First-principles data

compound, space group, system, method, result
V2TaNbSe8, C2/m, -, optB88-vdW, formation enthalpy -0.67 eV/atom
hexagonal RhCo3, P-6m2, pressurized to 5 GPa, DFT (PBEsol), magnetic moment per atom 0.00 Bohr magnetons per atom